Simulation summary

SrCaSc4O8 (F-43m), +0.75% biaxial strain in the (110) plane | DFT (PBEsol) | atomic volume: 14 Å³ per atom
BaSrH3Cl (C2/m) | r2SCAN meta-GGA (remark: without LO-TO splitting) | highest optical phonon frequency at Γ: 1039 cm-1
Al<sub>3</sub>CoRh<sub>2</sub> (P4/mmm) | HSE06 hybrid DFT | bulk modulus B: 180 GPa
Hf<sub>3</sub>Mo<sub>2</sub>Pd (P4/mmm) | DFT (PBEsol) | elastic stiffness constant C<sub>33</sub>: 264.8 GPa | elastic stiffness constant C<sub>44</sub>: 56.32 GPa | polarization-averaged intraband plasma energy: 5.061 eV | Drude plasma frequency for light polarized in the basal plane: 5.421 eV | c-axis unscreened plasma energy: 4.251 eV | directionally averaged resistivity–mean free path product: 9.048 10⁻¹⁶ Ω m²
InAl3AsSb3 (Cm), +1% biaxial strain in the (001) plane | DFT (PBEsol) (remark: without LO-TO splitting) | highest optical phonon frequency at Γ: 336 cm-1
AlCrMn (P4/nmm) | HSE06 hybrid DFT | calculated band gap E<sub>g</sub>: 0.0 eV
AlGa3O4 (C2) | r2SCAN meta-GGA | formation energy per atom: -1.9 eV/atom
ordered GaTe<sub>0.75</sub>Se<sub>0.25</sub> (P3m1), [0001], [11-20] shear strain component = +2.25% | r2SCAN+D3(BJ) | lowest zone-centre optic mode frequency (negative when imaginary): 15.80 cm-1
CGe<sub>9</sub>Si<sub>2</sub> (P3m1) | DFT (PBEsol) | bulk modulus B: 79 GPa
CdF<sub>6</sub>RbY (P312) | SevenNet-0 (machine-learned potential) | G<sub>VRH</sub>: 10.12 GPa | Young's modulus E in the Hill approximation: 26.45 GPa | elastic stiffness constant C<sub>11</sub>: 49.88 GPa | elastic stiffness constant C<sub>12</sub>: 28.84 GPa | elastic stiffness constant C<sub>13</sub>: 12.36 GPa | elastic stiffness constant C<sub>33</sub>: 23.12 GPa
Nb<sub>2</sub>P<sub>3</sub>Ta (Imm2) | DFT (PBEsol) (remark: without LO-TO splitting) | highest optical phonon frequency at Γ: 399 cm-1
Al<sub>2</sub>BaSe<sub>4</sub> (I4/m) | MACE-MPA-0 (machine-learned potential) | lowest zone-centre optic mode frequency (negative when imaginary): -50.97 cm-1
strontium metatantalate (C2/m), fixed CaTa<sub>2</sub>O<sub>6</sub> cell | r2SCAN meta-GGA | calculated band gap E<sub>g</sub>: 4.6 eV; vs expt.: unstrained SrTa2O6 (orthorhombic, Pnma): band gap = 4.4 eV
NaZr2PTe2 (R-3m) | BEEF-vdW | near-Fermi-level density of states (DOS, window half-width ≈ 0.2 eV): 0.298 states/eV per atom
CdIn<sub>4</sub>O<sub>8</sub>Zn (R3m) | DFT (PBEsol) | electron effective mass: 0.15 m₀
Cl<sub>3</sub>InLi<sub>2</sub> (Immm) | PET-MAD-S 1.6 (machine-learned potential) | atomic volume: 22 Å³ per atom
Bi<sub>7</sub>SbSe<sub>12</sub> (Pm) | r2SCAN+D3(BJ) | atomic volume: 28 Å³ per atom
As<sub>3</sub>Ga<sub>2</sub>In<sub>2</sub>P (P3m1) | r2SCAN meta-GGA (remark: without LO-TO splitting) | highest optical phonon frequency at Γ: 330 cm-1
AuF<sub>6</sub>MgNa (P312) | DFT-LDA | atomic volume: 12 Å³ per atom
trigonal MoTi₅CN₅ (P3m1) | SevenNet-0 (machine-learned potential) | formation energy per atom: -1.4 eV/atom
Al<sub>2</sub>Co<sub>3</sub>W (P4/mmm), (001)-plane biaxial strain: -1.5% | DFT (PBEsol) | lowest zone-centre optic mode frequency (negative when imaginary): 126.3 cm-1
CaCdN<sub>4</sub>Si<sub>2</sub> (I-4) | DFT (PBEsol) | bulk modulus B: 160 GPa
dinickel orthosilicate spinel, (111)-plane biaxial strain: +1.5% | LDA+U | magnetic moment: 0.6 μB/atom
LaPdSb (F-43m) | DFT (PBEsol) | elastic stiffness constant C<sub>44</sub>: 30.55 GPa | polycrystalline Poisson's ratio ν (Hill average): 0.315 | longitudinal wave speed c<sub>L</sub> in a polycrystal: 4.158 km/s | transverse acoustic velocity v<sub>T</sub> in polycrystalline form: 2.160 km/s | elastic Debye temperature θ<sub>D</sub>: 244.2 K
NiRhTa (P6<sub>3</sub>/mmc) | PET-OMat-S (machine-learned potential) | G<sub>VRH</sub>: 67.70 GPa | Young's modulus E in the Hill approximation: 185.7 GPa | elastic stiffness constant C<sub>11</sub>: 356.8 GPa | elastic stiffness constant C<sub>12</sub>: 249.9 GPa | elastic stiffness constant C<sub>13</sub>: 130.4 GPa | elastic stiffness constant C<sub>33</sub>: 432.3 GPa
Al<sub>6</sub>CaPd (P4/mmm) | HISS | calculated band gap E<sub>g</sub>: 0.0 eV
PbSeTeZn (Cc) | r2SCAN meta-GGA (remark: doubtful: this method may have relaxed the cell to another structure than the given one) | electron effective mass: 0.31 m₀
Cu<sub>2</sub>HgS<sub>2</sub>SeSiTe (Cm), under uniaxial strain of -1.5% in the [100] direction, other dimensions fixed | SevenNet-l3i5 (machine-learned potential) | lowest zone-centre optic mode frequency (negative when imaginary): 20.98 cm-1
La3Se2SF3 (R32), on the lattice of Y3Se2SF3 | DFT (PBEsol) | calculated direct gap E<sub>g</sub>,dir: 0.852 eV
NbO<sub>8</sub>Sc<sub>2</sub>Ta (P-1) | vdW-DF3-opt1 (remark: doubtful: the cell and its end members may not have kept one structure) | mixing enthalpy with respect to P21/c ScTaO<sub>4</sub> and P21/c ScNbO<sub>4</sub>: 0.160 meV atom⁻¹
Al<sub>2</sub>B<sub>2</sub>GaN<sub>5</sub> (Imm2), at a pressure of 8 GPa | PET-OMAD-S (machine-learned potential) | κ<sub>l</sub>,avg (300 K): 67.10 W/m·K | mean κ<sub>lat</sub> of the monoisotopic crystal at T = 300 K: 70.55 W/m·K
Pb<sub>3</sub>S<sub>5</sub>Sn<sub>2</sub> (R-3m) | HSE06 hybrid DFT | atomic volume: 26 Å³ per atom